Relaxed structures from a DFT study of Tl substituting for Au at the Σ7 (321)[-111] symmetric tilt grain boundary in fcc Au; one Tl atom per 0.32 nm² of boundary, pulled along its normal at 0 K with the lateral lattice held, 44-site bicrystal 5.1 Å across at its narrowest with boundaries 12 Å apart

They can include metastable forms, forms that only their symmetry keeps from distorting, and reference structures, such as a clean host or a free molecule. Many lattices were held, and may come from another functional. Learned potentials proposed many of the starting structures, and made any amorphous part.

A periodic cell (42 Au and 2 Tl atoms), relaxed in r2SCAN with the lattice held, which leaves a tensile stress of 5.4 GPa along z:
44
Lattice="4.7654 4.4576 0 -2.3827 4.4576 0 0 0 29.326" pbc="T T T"
Au -0.47 4.134 0.693
Au -0.508 1.19 0.933
Au 2.065 4.344 2.18
Au -0.219 5.934 2.849
Au -0.244 2.997 3.292
Au 4.501 4.576 3.641
Au 2.241 6.246 4.447
Au 2.288 3.357 5.05
Au -0.108 4.93 5.579
Au -0.085 2.08 6.115
Au 2.338 8.153 6.699
Au 2.348 5.249 7.31
Au 2.377 2.396 7.876
Au -0.012 4.018 8.43
Au 0.015 1.178 8.972
Au 2.421 7.159 9.593
Au 2.501 4.347 10.163
Au 0.107 5.899 10.741
Au 0.085 3.063 11.29
Au 0.163 0.178 11.808
Au 2.59 3.424 12.802
Au 0.267 4.971 13.563
Tl -0.647 1.917 14.221
Au 2.192 2.593 15.391
Au 1.17 4.912 16.348
Au 2.157 2.969 18.18
Au 2.057 5.785 18.856
Au 4.407 4.158 19.532
Au -0.336 2.566 19.866
Au -0.363 5.43 20.376
Au 1.991 3.787 21.07
Au 2.119 6.672 21.674
Au -0.207 0.706 22.301
Au -0.224 3.59 22.827
Au -0.162 6.444 23.399
Au 2.212 4.858 23.927
Au 2.262 7.752 24.54
Au -0.075 1.678 25.104
Au -0.123 4.578 25.78
Au 2.316 3.036 26.29
Au 2.25 5.856 26.753
Au 2.288 8.677 27.69
Au -0.114 2.567 27.811
Tl 0.534 6.897 29.317
